Computed values

[GGA-PBEsol] AgCdAlTe3 (space group #8), Co_Al center, 1 in 6 (remark: doubtful: the moment doesn't fit the electron count, so bands are partly filled on this k-mesh): total spin moment per cell = 2.661 μ_B, highest spin moment of any atom = 1.915 μ_B
[r2SCAN+rVV10] tetragonal SrHfO3, Lu_Hf center, 1 in 6: total spin moment per cell = 0.980 μ_B, highest spin moment of any atom = 0.200 μ_B
[r²SCAN] Ga3AlN3P (space group Pm), Si substituting for N (site 1 of 3), 1 in 12: total spin moment per cell = 1 μ_B, highest spin moment of any atom = 0.214 μ_B
[r²SCAN] ZnTa2N4 (space group Fd-3m), neutral Ta vacancy, 28-atom cell (remark: doubtful: the moment doesn't fit the electron count, so bands are partly filled on this k-mesh): total spin moment per cell = 3.243 μ_B, highest spin moment of any atom = 0.538 μ_B
[PBEsol+D3(BJ)] Cs2NaTlF6 (space group #225), V_Na^{×} center, 40-atom cell: total spin moment per cell = 1 μ_B, highest spin moment of any atom = 0.093 μ_B
[EV93] tilasite (CaMgAsO4F), Na_Ca center, 1 in 4: total spin moment per cell = 0.999 μ_B, highest spin moment of any atom = 0.362 μ_B
[r²SCAN] cubic pyrochlore Ca2Ta2O7, Fe_Ta center, 1 in 8: total spin moment per cell = 3 μ_B, highest spin moment of any atom = 2.423 μ_B
[r2SCAN+rVV10] BaLa2FeS5 (space group #140), Al_Fe center, 1 in 4: total spin moment per cell = 11 μ_B, highest spin moment of any atom = 3.253 μ_B
[r²SCAN] Rb2NiBr4Cl2 (space group I4/mmm), Co substituting for Ni, 1 in 4 (remark: doubtful): total spin moment per cell = 1.025 μ_B, highest spin moment of any atom = 1.097 μ_B
[r2SCAN+D3(BJ)] cubic KTaO3, Mo_Ta center, 1 in 8 (remark: doubtful): total spin moment per cell = 0.333 μ_B, highest spin moment of any atom = 0.188 μ_B
[HISS] MnZnSnSe4 (space group #74), V_Zn^{×} center, 28-atom cell: total spin moment per cell = 18 μ_B, highest spin moment of any atom = 4.552 μ_B
[optPBE-vdW] MoNi7 (space group #225), Mo_Ni^{×} center (next to 12 Ni), 32-atom cell (remark: doubtful): total spin moment per cell = 2.969 μ_B
[rSCAN] KLi2SbSe4 (space group #121), Br_Se center, 1 in 16: total spin moment per cell = 0.999 μ_B, highest spin moment of any atom = 0.179 μ_B
[r2SCAN+D3(BJ)] chalcopyrite zinc tin arsenide, rhenium dopant on a tin site, 1/8 substitution: total spin moment per cell = 1 μ_B, highest spin moment of any atom = 0.580 μ_B
[r2SCAN+D3(BJ)] AuOCl (space group #148), H_O center, 1 in 12: total spin moment per cell = 1 μ_B, highest spin moment of any atom = 0.220 μ_B
[r²SCAN] InGa5AsSb5 (space group #156), V_Sb^{×} center (site 5 of 5), 36-atom cell (remark: doubtful: the moment doesn't fit the electron count, so bands are partly filled on this k-mesh): total spin moment per cell = 0.556 μ_B, highest spin moment of any atom = 0.065 μ_B
[PBEsol+D3(BJ)] Li2B2S5 (space group #63), Si_B center, 1 in 8: total spin moment per cell = 1 μ_B, highest spin moment of any atom = 0.302 μ_B
[WC] delafossite ScCuO2 (space group #166), Bi_Cu center, 1 in 7: total spin moment per cell = 1.982 μ_B
[r²SCAN] cubic Sc2O3, Ta_Sc center (site 1 of 2), 1 in 16 (remark: doubtful): total spin moment per cell = 1.926 μ_B
[r2SCAN+rVV10] AgCuF6 (space group #148), Cd_Cu center, 1 in 4: total spin moment per cell = 1 μ_B, highest spin moment of any atom = 1.050 μ_B
[PBEsol+U] RbFeS2O8 (space group #147), V_O^{×} center (2-fold site), 36-atom cell (remark: not the ground state): total spin moment per cell = 15 μ_B, highest spin moment of any atom = 4.279 μ_B
[r²SCAN] NaAuS2O8 (space group #14), V_Na^{×} center, 48-atom cell: total spin moment per cell = 1 μ_B, highest spin moment of any atom = 0.048 μ_B
[PBEsol+D3] Li4CdP2 (space group #166), V_Li^{×} center (6-fold site), 28-atom cell (remark: doubtful): total spin moment per cell = 0.235 μ_B, highest spin moment of any atom = 0.050 μ_B
[BEEF-vdW] orthorhombic ZnSiN2 (space group #33), Ru_Zn center, 12.5% Ru: total spin moment per cell = 2 μ_B, highest spin moment of any atom = 1.369 μ_B